Computed values

HfO2(-111) (monoclinic, chlorinated, terminal Cl 2.3/nm², bridging Cl 6.9/nm²), reaction Cl* + Hf(OtBu)4 → OtBu* + HfCl(OtBu)3 (Hf(OtBu)4 = tetrakis(tert-butoxo)hafnium), 10 Pa gas pressure, 1.31 nm² cell | transition-state theory on ωB97M-V//r2SCAN+rVV10 (remark: r2SCAN+rVV10 missed its lab check on sticking probabilities; a higher saddle may lie on the way; crowded by its periodic images; includes the strain of a crowded layer) | Arrhenius activation energy of the reaction from the adsorbed state at 250 °C 2.23 eV | log10 of the surface reaction rate constant relative to the adsorbed state, k in s⁻¹, T = 250 °C -12.8 | lg(k_rev/s⁻¹), T = 250 °C -12.1 | log10 of the reaction probability per impingement at T = 250 °C -22.0
a-SiO2 slab with 4.1 surface OH per nm², reaction O-H* + TiI4 → O-TiI3* + HI at a full inhibitor layer of (dimethylamino)trimethylsilane (bound by SiMe3(NMe2) + H* → SiC3H9* + C2H7N; 2.8 per nm²), less one molecule per cell,, 10 Pa gas pressure, 1.45 nm² cell | transition-state theory on optB88-vdW//r2SCAN+rVV10 (remark: not checked against measurements; one patch of a glass that a learned potential made; the slab has a lower form; with estimated vibrations) | Arrhenius activation energy of the reaction from the adsorbed state at 400 °C 0.77 eV | log10 of the surface reaction rate constant relative to the adsorbed state, k in s⁻¹, T = 400 °C 7.1 | lg(k_rev/s⁻¹), T = 400 °C 9.7 | log10 of the reaction probability per impingement at T = 400 °C -5.6
clean TiN (100) facet, reaction [C4H10Si]H* + Ru(EtCp)2 → [C4H10Si]Ru(EtCp)* + EtCpH (Ru(EtCp)2 = bis(ethylcyclopentadienyl)ruthenium) at a full inhibitor layer of butylsilane (bound by SiH3(nBu) → SiC4H11* + ½ H2; 5.6 per nm²), less one molecule per cell,, 10 Pa gas pressure, 1.78 nm² cell | transition-state theory on r2SCAN+rVV10 (remark: not checked against measurements; from a constrained structure, not a true saddle; other bonds change too; with estimated vibrations) | Arrhenius activation energy of the reaction from the adsorbed state at 250 °C 5.57 eV | lg(A/s⁻¹) for the forward reaction of the adsorbed reactant, T = 250 °C 13.5 | log10 of the surface reaction rate constant relative to the adsorbed state, k in s⁻¹, T = 250 °C -40.1 | log10 of the reaction probability per impingement at T = 250 °C -53.4
β-Si3N4(0001) with 6.0 OH and 6.0 NH per nm², carrying the product of O-H* + Mo(NMe2)4 → O-Mo(NMe2)3* + HNMe2, reaction Mo(NMe2)3* + H2 → MoH(NMe2)2* + HNMe2, 10 Pa gas pressure, 1.50 nm² cell | transition-state theory on rev-vdW-DF2//r2SCAN+rVV10 (remark: not checked against measurements; a bond of the adsorbed molecule is much longer than in the gas; the precursor's own reaction is doubtful; the slab has a lower form) | Arrhenius activation energy of the reaction from the adsorbed state at 250 °C 1.05 eV | log10 of the surface reaction rate constant relative to the adsorbed state, k in s⁻¹, T = 250 °C 3.3
bare Ru(10-10), reaction Ru(EtCp)2 → C14H17Ru* + H* (by C-H scission; Ru(EtCp)2 = bis(ethylcyclopentadienyl)ruthenium) at a full inhibitor layer of (dimethylamino)trimethylsilane (bound by SiMe3(NMe2) → SiC5H14N* + ½ H2; 2.2 per nm²), 0.92 nm² cell, gas at 10 Pa | transition-state theory on optB88-vdW//r2SCAN+rVV10 (remark: not checked against measurements; its electronic state is in doubt; r2SCAN+rVV10's magnetism here may be an artefact; with estimated vibrations) | Arrhenius activation energy of the reaction from the adsorbed state at 250 °C 0.63 eV | log10 of the surface reaction rate constant relative to the adsorbed state, k in s⁻¹, T = 250 °C 7.5 | lg(k_rev/s⁻¹), T = 250 °C 5.9 | log10 of the reaction probability per impingement at T = 250 °C 0.0
bare Cu(111) slab, reaction [C2H3O2]* + CoCp(CO)2 → [C2H3O2]Co(C5H5)(CO)* + CO (CoCp(CO)2 = dicarbonyl(cyclopentadienyl)cobalt) at a full inhibitor layer of acetic acid (bound by AcOH → C2H3O2* + ½ H2; 6.7 per nm²), 10 Pa gas pressure, 1.48 nm² cell | transition-state theory on rev-vdW-DF2//r2SCAN+rVV10 (remark: not checked against measurements; its electronic state is in doubt; with estimated vibrations) | Arrhenius activation energy of the reaction from the adsorbed state at 250 °C 1.75 eV | log10 of the surface reaction rate constant relative to the adsorbed state, k in s⁻¹, T = 250 °C -4.3 | lg(k_rev/s⁻¹), T = 250 °C 11.1 | log10 of the reaction probability per impingement at T = 250 °C -19.0
bare W(110) slab, reaction Hf(NMe2)4 → C8H23HfN4* + H* (by C-H scission; Hf(NMe2)4 = tetrakis(dimethylamido)hafnium) at a full inhibitor layer of benzoic acid (bound by PhCOOH → C7H5O2* + ½ H2; 2.0 per nm²), 10 Pa gas pressure, 1.48 nm² cell | transition-state theory on rev-vdW-DF2//r2SCAN+rVV10 (remark: not checked against measurements; with estimated vibrations) | Arrhenius activation energy of the reaction from the adsorbed state at 250 °C 0.69 eV | log10 of the surface reaction rate constant relative to the adsorbed state, k in s⁻¹, T = 250 °C 1.8 | lg(k_rev/s⁻¹), T = 250 °C 4.5 | log10 of the reaction probability per impingement at T = 250 °C -11.0